- bare (101̄0) face of AlN, surface N atom (bonded to 4 Al; 0.8 Å below the surface's top heavy atom; one of 6 alike): r²SCAN on r²SCAN+rVV10 geometries Bader charge of N (ground state) -2.42 e, Bader charge of N (with the core hole, counting its charge) -1.79 e
- amorphous Si3N4 with 4.3 NH2 and 4.3 NH per nm², surface N atom (bonded to H and Si, and to Hf of the adsorbate; 0.9 Å below the adsorbate-free surface's top heavy atom) beside the adsorbed product of the step N-H* + HfCl4 → N-HfCl3* + HCl, coverage 0.86 per nm²: r²SCAN on r²SCAN+rVV10 geometries (remark: one small patch, and a learned potential made the glass; the surface is metastable, as it has a lower form; the product may have lower forms) Bader charge of N (ground state) -1.77 e, Bader charge of N (with the core hole, counting its charge) -1.46 e
- gallium mononitride (GaN), Pt interstitial defect, charge state +2: DFT (r2SCAN) Bader charge of N (one atom 1.8 Å from the defect's centre) -1.05 e, Bader charge of N (mean over 2 atoms 2.2 Å from the defect's centre) -1.50 e, Bader charge of Ga (mean over 2 atoms 2.3 Å from the defect's centre) 1.48 e, Bader charge of Ga (one atom 2.6 Å from the defect's centre) 1.63 e, Bader charge of Ga (one atom 2.7 Å from the defect's centre) 1.61 e, Bader charge of Ga (mean over 2 atoms 2.9 Å from the defect's centre) 1.62 e
- (101)-oriented α-cristobalite SiO₂ with a single-silanol surface concentration of 4.9 × 10¹⁴ cm⁻², N atom (in C8H21HfN2O; bonded to 2 C and Hf; one of 2 alike) of the adsorbed product of the step O-Hf(NEt2)3* + H2O → O-Hf(NEt2)2(OH)* + HNEt2 (earlier: Hf(NEt2)4 binds at O-H and loses NEt2 as HNEt2), surface coverage 0.61 nm⁻²: r²SCAN on r²SCAN+rVV10 geometries (remark: the product may have lower forms) Bader charge of N (ground state) -1.29 e, Bader charge of N (with the core hole, counting its charge) -1.20 e, adsorbate's gain of Bader electrons with the core hole (which overstates the charge transfer) 0.11, range of the initial-state N 1s shifts over the like atoms (highest less lowest) 0.24 eV